We ran DD-PBE0 on V_O defect in amorphous InGaZnO4 generated with a cooling rate of 3 K/ps (remark: a learned potential made the glass; not checked against measurements; leaves out sites that trap nothing; some of its traps are shallow in r2SCAN, and may ionise in a larger cell) and found that its SD of the (+2/0) CTL over sites is 0.45 eV, its standard deviation over sites of the transition level ε(+2/0), including any exothermic hop at each charge is 0.34 eV and its site-to-site standard deviation of the ε(+2/0) charge-transition level, both charge states at the same site is 0.40 eV.